First-principles data

Task: estimate the r2SCAN meta-GGA result for orthorhombic La3NiSn2 in Pnma.
Answer: net spin moment (with spin-orbit coupling) 0.95 μB per formula unit

Q: What does r2SCAN meta-GGA give for monoclinic BaSr4Ir in C2/m?
A: The net spin moment (with spin-orbit coupling) is 0.62 μB per formula unit.

Q: What does r2SCAN meta-GGA give for Hf3Co2Pd2As4 in Pm?
A: The net spin moment (with spin-orbit coupling) is 1.48 μB per formula unit.

Q: What does r2SCAN meta-GGA give for hexagonal Sc5MgBi3 in P63/mcm?
A: The net spin moment (with spin-orbit coupling) is 4.10 μB per formula unit.

Task: estimate the r2SCAN meta-GGA result for orthorhombic La3Pt in Cmcm.
Answer: net spin moment (with spin-orbit coupling) 0.05 μB per formula unit

Q: What does r2SCAN meta-GGA give for Ti2Fe2RhPtAl2 in P-4m2?
A: The net spin moment (with spin-orbit coupling) is 0.27 μB per formula unit.

Q: What does r2SCAN meta-GGA give for monoclinic PaMo2O8 in Cm?
A: The net spin moment (with spin-orbit coupling) is 0.99 μB per formula unit.

Q: What does r2SCAN meta-GGA give for orthorhombic MoNi14Pt in Amm2?
A: The net spin moment (with spin-orbit coupling) is 8.81 μB per formula unit.